Simulation summary

| Crystal | Space group | Functional | Result |
|---|---|---|---|
| rhombohedral copper palladium selenide CuPd$_{3}$Se$_{6}$ | R3, no. 146 | r2SCAN | ρλ figure of merit along the worst transport axis 28.7 ×10⁻¹⁶ Ω m² |
| tetragonal palladium gallium arsenide Pd$_{5}$GaAs | P4/mmm, no. 123 | r2SCAN | ρλ figure of merit along the worst transport axis 41.5 ×10⁻¹⁶ Ω m² |
| Tl3MnO6 | R-3 | r2SCAN | ρλ figure of merit along the worst transport axis 62.8 ×10⁻¹⁶ Ω m²; spin polarization of the current 10 % |
| orthorhombic intermetallic HfTa$_{3}$Co$_{2}$ | Fmm2, no. 42 | r2SCAN | ρλ figure of merit along the worst transport axis 17.9 ×10⁻¹⁶ Ω m² |
| rhombohedral intermetallic Y$_{5}$Ni$_{19}$ | R-3m, no. 166 | r2SCAN | ρλ figure of merit along the worst transport axis 22.3 ×10⁻¹⁶ Ω m²; spin polarization of the current 12 % |
| orthorhombic ruthenium phosphide Ru$_{2}$P | Pnma, no. 62 | r2SCAN | ρλ figure of merit along the worst transport axis 23.3 ×10⁻¹⁶ Ω m² |
| monoclinic intermetallic Ag$_{3}$Au$_{2}$Bi$_{2}$ | C2/m, no. 12 | r2SCAN | ρλ figure of merit along the worst transport axis 21.5 ×10⁻¹⁶ Ω m² |
| hexagonal intermetallic BaRh$_{2}$In | P6$_{3}$/mmc, no. 194 | r2SCAN | ρλ figure of merit along the worst transport axis 54.7 ×10⁻¹⁶ Ω m² |
| tetragonal intermetallic Rh$_{4}$AuZn$_{5}$ | P4/mmm, no. 123 | r2SCAN | ρλ figure of merit along the worst transport axis 20.1 ×10⁻¹⁶ Ω m² |
| tetragonal BaAgTe$_{2}$S$_{4}$ | I-42m, no. 121 | r2SCAN+rVV10 | ρλ figure of merit along the worst transport axis 32.1 ×10⁻¹⁶ Ω m² |
| tetragonal intermetallic In$_{8}$Ga$_{5}$Sn | I-4, no. 82 | r2SCAN | ρλ figure of merit along the worst transport axis 13.7 ×10⁻¹⁶ Ω m² |
| rhombohedral yttrium iron boride YFe$_{12}$B$_{6}$ | R-3m, no. 166 | r2SCAN | ρλ figure of merit along the worst transport axis 16.5 ×10⁻¹⁶ Ω m²; spin polarization of the current 60 % |